Calculated properties

Within PBE, VTaNbC3 (vanadium tantalum niobium carbide) (C2/m, monoclinic) (C2/m order with 56% unlike pairs) (remark: doubtful: it includes the strain energy of another functional's geometry) is found to have an energy relative to the C2/m order with 67% unlike pairs of 0.344 meV/atom. Within PBE, Na2AgAl3O6 (C2/c) (remark: doubtful: it includes the strain energy of another functional's geometry) is found to have an energy relative to the C2/m order with 67% unlike pairs of -7.072 meV/atom.